First-principles data

| crystal | symmetry | case | method | E_form [eV per atom] |
|---|---|---|---|---|
| Ta6W5Ir | Immm | - | r²SCAN+rVV10 | -0.2 |
| Al7InLa7O24Sc | Cm | non-spin-polarized | r²SCANh | -3.5 |